{"compound": "fluorinated monoclinic HfO2(001) with 7.6 × 10¹⁴ bridging F atoms/cm²", "system": "surface Hf atom (bonded to 4 O and 2 F, and to Cl of the adsorbate; 1.1 Å below the adsorbate-free surface's top heavy atom) beside intact adsorbed Cl2, 0.95 nm⁻² coverage", "method": "HSE06 ΔSCF on r2SCAN+rVV10 geometries", "remark": "its lab check passed, but had no case like this; one of several forms of this termination; the surface is metastable, as it has a lower form; less sure for a transition metal in a compound", "core-level Hf 4f7/2 binding-energy shift (relative to the substrate's own line) [eV]": 0.15}